4H-carborundum, C vacancy paired with a N substitutional on C (VC–NC), 4H polytype, charge 0, spin 1/2, on the hexagonal site of C and the quasi-cubic site of C, about Cs symmetry, nucleus: C with 4 Si at 1.87 to 1.89 Å, 1.88 Å from the atom with the most spin, mean of 2 alike
functional: r2SCAN on HSE06 geometries
remark: in a test radical the isotropic part was over 25% off the all-electron value
A_iso(¹³C): 7.85 MHz
dipolar ¹³C hyperfine coupling constant T (A∥ = a_iso + 2T): 2.02 MHz

diamond (carbon), substitutional F dopant (FC), charge -2, spin 1/2, about Cs symmetry, nucleus: C with 3 C at 1.46 to 1.48 Å, with the most spin
functional: r2SCAN on HSE06 geometries
remark: in a test radical the isotropic part was over 25% off the all-electron value
A_iso(¹³C): 206 MHz
dipolar ¹³C hyperfine coupling constant T (A∥ = a_iso + 2T): 71.3 MHz